Task: estimate the DD-PBE0 on HSE06 geometries result for a missing O atom (v_O) in alpha-quartz silicon dioxide in #154 (charge -1, spin 1/2, about C1 symmetry, nucleus: O with 2 Si at 1.60 to 1.70 Å, 3.8 Å from the atom with the most spin) (remark: a lower, rearranged state exists).
Answer: isotropic ¹⁷O hyperfine constant A_iso -65.1 MHz, A_dip(¹⁷O) (A∥ = A_iso + 2A_dip) -12.3 MHz, quadrupolar coupling constant χ of oxygen-17 -4.34 MHz and Voronoi spin population of the atom 0.079 electrons

Task: estimate the r2SCAN on HSE06 geometries result for a complex of a Sn atom occupying a Hf lattice site and a missing O atom (Sn_Hf–v_O) in monoclinic hafnium dioxide in #14 (charge +1, spin 1/2, on the O site with 3 Hf at a mean 2.08 Å, about C1 symmetry, nucleus: O with 3 Hf at 2.14 to 2.21 Å and 1 Sn at 2.18 Å, 2.18 Å from the atom with the most spin) (remark: this charge is never the stable one; in a test radical the isotropic part was over 25% off the all-electron value).
Answer: isotropic ¹⁷O hyperfine constant A_iso -67.6 MHz and A_dip(¹⁷O) (A∥ = A_iso + 2A_dip) -13.8 MHz